optPBE-vdW run on monoclinic VMoCu10 [C2/m] (remark: doubtful: it includes the strain energy of another functional's geometry) finished: formation enthalpy = 0.2 eV atom⁻¹
DFT-LDA run on SC16 gallium(III) arsenide (remark: doubtful: it includes the strain energy of another functional's geometry) finished: formation enthalpy = -0.2 eV atom⁻¹; vs lab value: GaAs (F-43m): formation enthalpy = -17.7 kcal/mol (298 K)
DFT (PBEsol) run on rhombohedral chromium gallium carbide [R3m] finished: formation enthalpy = -0.2 eV atom⁻¹
WC run on Zr4NO [I41md] (remark: doubtful: it includes the strain energy of another functional's geometry) finished: formation enthalpy = -1.7 eV atom⁻¹